Calculated properties

With r2SCAN ΔSCF on r2SCAN+rVV10 geometries, we obtain for an I atom (bonded to 3 Mo of the surface; one of 4 alike) of reacted SiI4 (split into Si (on Mo) and 4 × I (on Mo)) on bare (110)-oriented molybdenum surface (0.89 nm⁻² coverage) (remark: not checked against measurements; other products may be lower) an I 3d5/2 binding energy shift relative to I bonded to Si in gas-phase SiI4 (work function of the adsorbate-free surface added) of -1.83 eV, an I 3d5/2 BE shift, initial-state part (adsorbate-free surface WF added, reference: I bonded to Si in gas-phase SiI4) of 0.79 eV and an I 3d5/2 BE shift due to final-state effects, referenced to I bound to Si in SiI4 vapor (WF of the adsorbate-free surface added to the BE) of -2.62 eV.
Calculations on an I atom (bonded to Ti of the surface) of reacted SiH2I2 (split into H2ISi (on O and Ti) and I (on Ti)) on clean anatase-TiO2(101) slab (0.86 nm⁻² coverage) with HSE06 ΔSCF on r2SCAN+rVV10 geometries (remark: not checked against measurements; other products may be lower) yield an I 3d5/2 binding energy minus that of I bonded to Si in gaseous SiH2I2 of -2.72 eV.
Calculations on an I atom (bonded to Ti, and to 2 Ir of the surface; one of 2 alike) of intact adsorbed TiI4 on bare (111)-oriented iridium surface (0.98 nm⁻² coverage) with PBEsol ΔSCF on r2SCAN+rVV10 geometries (remark: not checked against measurements; partly dissociated, with a bond stretched by over 18%; at best metastable, as a reacted form is lower) yield a core-level I 3d5/2 binding-energy shift (relative to I bonded to Ti in gaseous titanium tetraiodide, after adding the adsorbate-free surface's work function) of -0.79 eV.
With r2SCAN ΔSCF on r2SCAN+rVV10 geometries, we obtain for an I atom (bonded to Hf, and to Zr of the surface; I-Hf 2.93 Å, I-surface Zr 3.20 Å) of intact adsorbed HfI4 on bare (-111) surface of monoclinic ZrO2 (0.75 nm⁻² coverage) (remark: not checked against measurements) an I 3d5/2 binding energy minus that of I bonded to Hf in gaseous HfI4 of -2.31 eV, an initial-state component of the I 3d5/2 binding energy shift with respect to I bound to Hf in gaseous HfI4 of -1.23 eV and a final-state effect on the I 3d5/2 core-electron binding energy shift from I bonded to Hf in gaseous HfI4 of -1.08 eV.